Calculations on diffusion of the pair of substitutional Ti and a vacancy on Ni sites along the Σ7 (321)[-111] symmetric tilt grain boundary in CsCl-type NiAl with r2SCAN meta-GGA (remark: not checked against measurements) yield a segregation energy referenced to the identical defect in bulk NiAl (negative values favor segregation) of -1.21 eV.